mBJ gives As2 Mg2 O8 Sr1 [P3̄] an electron effective mass of 0.64 m₀. SCAN+rVV10 gives C₉H₁₁ClN₂O [P1̄] (P = 2 GPa) (remark: doubtful) an electron effective mass of 4.87 m₀. r2SCAN+rVV10 predicts that O8 P1 Sb1 Sc2 [Cmmm] has an electron effective mass of 0.40 m₀. vdW-DF-cx predicts that Cl1 H1 Li2 [R3̄m] (+2% biaxial strain parallel to (0001)) has an electron effective mass of 0.49 m₀. DFT (r2SCAN) predicts that AcCd2BiO6 [R3] has an electron effective mass of 0.28 m₀. PBEsol+D3 predicts that B1 Se1 [R3̄m] has an electron effective mass of 0.34 m₀. DFT (r2SCAN) predicts that Br4 Cr1 Li2 [C2/m] (+1.6% biaxial strain parallel to (010)) has an electron effective mass of 1.68 m₀. hybrid DFT (HSE06) gives CsCuF6 [R-3] (+0.5% biaxial strain in the (10-10) plane) an electron effective mass of 3.44 m₀. r2SCAN+D3(BJ) predicts that At2 C1 La2 [P3̄m1] has an electron effective mass of 0.57 m₀. DFT (r2SCAN) gives LaNa2BiS4 [P-1] (-2% uniaxial strain along [001]) an electron effective mass of 0.92 m₀. vdW-DF-cx predicts that Se2 Sr2 Te1 [I4/mmm] (P = 2 GPa) has an electron effective mass of 0.27 m₀. revTPSS gives ScOI [C2/m] an electron effective mass of 1.50 m₀. DFT-LDA predicts that C26H12S8 [P-1] (at 1 GPa) (remark: doubtful) has an electron effective mass of 2.14 m₀. DFT (PBEsol) gives BaGe3Te4 [Pm] (+1.5% biaxial strain in the (100) plane) (remark: doubtful) an electron effective mass of 0.44 m₀. LAK predicts that CaLa2Nb2O9 [I4/mmm] has an electron effective mass of 0.47 m₀. In experiments on Kr (solid, Fm-3m) at ambient pressure, the electron mass is 0.5 m_e (from Wannier series of methyl iodide impurity, impurity absorption spectra). HSE06+D3 gives Kr [Fm3̄m] (P = 3 GPa) an electron effective mass of 0.39 m₀.